NaAgCdGeSe4 [I-4] / r²SCAN (remark: doubtful: the cell and its end members may not have kept one structure) / mixing energy relative to Na2CdGeSe4 and Ag2CdGeSe4 in the I-4 structure -8.216 meV per atom